Simulation summary

The band of the rock of CH3 bonded to N (mixed with the antisymmetric N-C stretch of CH3 bonded to N; the 2nd highest in wavenumber of 3 such; 10 modes per cell) at the reacting site after the step Hf(NMe2)4 → Hf(NMe2)3* + NMe2* on GaN(10$\bar{1}$0), clean surface (1.0 nm² supercell) was studied in r2SCAN+rVV10 (remark: the product may have lower forms), where its relative contribution of the named vibration to the band equals 78 %.

Within DD-PBE0 on HSE06 geometries, Hf substituting for Al ($\mathrm{Hf_{Al}}$) in aluminum nitride (charge 0, spin 1/2, about Cs symmetry, nucleus: Al with 4 N at 1.87 to 1.90 Å, 5.33 Å from the atom with the most spin, mean of 2 alike) is found to have a ²⁷Al nuclear quadrupole coupling constant (NQCC) of 2.25 MHz and a net unpaired spin inside the atomic Voronoi polyhedron of 0.008 electrons.

Within LC-ωPBE-D3(BJ)/SMD//B3LYP-D4, Si-H bond cleavage in SiH(SiH$_{3}$)F-H (Si cluster model) by aqueous F⁻ (plus 3 explicit H2O, etchant conc. 1 M, proceeding associatively) (remark: this method missed its lab check; no saddle was found, so a constrained structure stands in for it) is found to have a ΔG‡(TS1) vs. separated reactants (Si–F formation, 25 °C) of 31.1 kJ mol⁻¹.

the gas-phase dissociative ionization Co(CO)$_{2}$(NO)(thf) + e⁻ → Co(CO)$_{2}$(NO) + C4H8O⁺ + 2 e⁻ (thf: tetrahydrofuran) was studied in B2GP-PLYP-D3(BJ)//ωB97X-D3(BJ) (remark: not checked against measurements), where its thermodynamic threshold energy at 0 K equals 10.15 eV.

AlF$_{3}$/D0_23-ZrAl$_{3}$(110) (Al-terminated) was studied in r2SCAN+rVV10//rev-vdW-DF2 (remark: the same calculation in rev-vdW-DF2 missed its lab check on binding energies), where its ΔG$_{ads}$ (harmonic approximation, 200 °C, 10 Pa) equals -1.29 eV, its ΔG$_{ads}$ (harmonic approximation, 300 °C, 10 Pa) equals -1.04 eV and its ΔG$_{ads}$ (harmonic approximation, 400 °C, 10 Pa) equals -0.79 eV.

Within harmonic transition-state theory on r2SCAN+rVV10//rev-vdW-DF2, the reaction SiHOC(CH3)(CHC(CH3)(O))* → acac* + SiH* on Ru(10-11) (acac: acetylacetonate) (remark: the same calculation in rev-vdW-DF2 missed its lab check on barriers) is found to have a log₁₀ of the forward rate constant k$_{f}$ (s⁻¹) at 200 °C of 7.3, a log₁₀ of the forward rate constant k$_{f}$ (s⁻¹) at 300 °C of 8.2 and a log₁₀ of the forward rate constant k$_{f}$ (s⁻¹) at 400 °C of 8.8.

Within BEEF-vdW on rev-vdW-DF2 geometries, an ordered monolayer of the sulfonic acid C10H5F17O3S (R-SO3H → RSO3* + H*, R = 1H,1H,2H,2H-perfluorodecyl, H* on a surface anion) on adsorbate-free hexagonal-phase La$_{2}$O$_{3}$(0001) (molecules packed at 2.49 per nm², 1 to a cell) (remark: not checked against measurements; includes a rearrangement of the surface) is found to have a grafting energy per molecule from the vapour onto the ungrafted surface (favourable when negative) of -3.18 eV.

The recoil ejection of Hf from the surface of amorphous HfO$_{2}$ with 6.7 OH per 100 Å², then with 3.3 OH per 100 Å² replaced by Cl (θ = 0° kick along the outward normal to Hf, anchored by 5 Hf-O and 2 Hf-Cl bonds, 3.39 Å below the highest atom, 1.19 nm² cell, 0 K) was studied in r2SCAN+rVV10 on r2SCAN geometries (remark: not checked against measurements; a learned potential made the glass), where its energy to remove a neutral Hf atom to infinity without relaxation equals 24.53 eV.

The Na-C pair ($\mathrm{Na_{i}}$–$\mathrm{C_{Si}}$) in silicon (spin state with total moment 0 μB for defect charge +1 and 1 μB for defect charge 0) was studied in DFT-HSE06 (remark: one charge is never the lowest (negative U); the pair isn't bound at some charges; one vibration describes it poorly; from an extrapolated curve; such values missed their lab check), where its Huang–Rhys factor S for relaxation in charge state 0 from the geometry of charge state +1 equals 25.

Within HSE06 on r2SCAN geometries, an O atom (bonded to 1 Ga and 2 Zn; 3.23 Å from the defect) at an O vacancy (charge 0; the missing O was bonded to 1 Ga and 2 Zn; nearest metals Ga at 1.5 Å, Zn at 1.6 Å, Zn at 1.8 Å, Zn at 2.9 Å and Zn at 3.8 Å) in amorphous Ga-Zn oxide (Ga:Zn = 1:1) (remark: such values missed their lab check; a learned potential made the glass) is found to have a ¹⁷O C_Q of 4.04 MHz.

Within r2SCAN-D4/SMD//B3LYP-D4 with no outer waters and a literature proton hydration energy, the reaction [Pb(C$_{6}$H$_{4}$O$_{2}$)(H$_{2}$O)$_{2}$](aq) ⇌ [Pb(C$_{6}$H$_{4}$O$_{2}$)(OH)]⁻(aq) + H$_{2}$O + H⁺(aq) (ligand, in any protonation state: catecholate) (remark: the same calculation in ωB97M-V/SMD missed its lab check; the method's mean absolute error on like measurements is 4.0 log units) is found to have a pKa (25 °C) of 10.9.

Within DFT-HSE06, V_As near the Al$_{0.25}$Ga$_{0.75}$As/GaAs(001) interface, with the Al$_{0.25}$Ga$_{0.75}$As pseudomorphic (5.0 Å from interface 1 on the Al$_{0.25}$Ga$_{0.75}$As side, at a site with 1 Al and 3 Ga nearest neighbours) (remark: one site in one model) is found to have a M$_{tot}$ (spin) for charge state -2 of 1 Bohr magnetons, a shortest Al–Ga separation across the vacancy, charge state -2 of 2.69 Å and a Hirshfeld spin on the main spin-bearing atom, Ga, q = -2 of 0.28 Bohr magnetons.